DFT results

Sc2SbFeO6 (Cm) / LDA (remark: doubtful) / electron effective mass 4.43 m_e